Task: estimate the ωB97X-D3(BJ) result for gaseous [(InH3)2]⁺ (doublet, in loosely held pieces, cation of: indium trihydride dimer).
Answer: lowest integrated spin density on a single H atom (Hirshfeld partitioning) 0.00 and maximum Hirshfeld spin population on a single H atom 0.20

Q: What does ωB97X-D3(BJ) give for gaseous RuH2(CO)4⁻ (doublet, anion of: tetracarbonyldihydridoruthenium)?
A: The lowest integrated spin density on a single H atom (Hirshfeld partitioning) is 0.00, the maximum Hirshfeld spin population on a single H atom is 0.01, the minimum Hirshfeld spin population of an individual coordinated CO is 0.04 and the maximum Hirshfeld spin population on a single CO ligand is 0.67.

Task: estimate the ωB97X-D3(BJ) result for gaseous RuH2F2⁺ (quartet, rearranged, cation of: difluorodihydridoruthenium).
Answer: lowest integrated spin density on a single H atom (Hirshfeld partitioning) -0.01, maximum Hirshfeld spin population on a single H atom 0.00, lowest integrated spin density on a single F atom (Hirshfeld partitioning) 0.04 and maximum Hirshfeld spin population on a single F atom 0.30

Task: estimate the ωB97X-D3(BJ) result for gaseous MoH2F3⁻ (triplet, anion of: trifluorodihydridomolybdenum).
Answer: lowest integrated spin density on a single H atom (Hirshfeld partitioning) 0.02, maximum Hirshfeld spin population on a single H atom 0.03, lowest integrated spin density on a single F atom (Hirshfeld partitioning) 0.05 and maximum Hirshfeld spin population on a single F atom 0.07